When an O atom (bonded to 1 In and 3 Zn at 1.94 to 2.33 Å) in a-InGaZnO4 (pristine, quenched model 1) is calculated with r²SCAN (remark: such values missed their lab check; a learned potential made the glass), the C_Q(¹⁷O) is 3.74 MHz and the quadrupolar asymmetry is 0.82.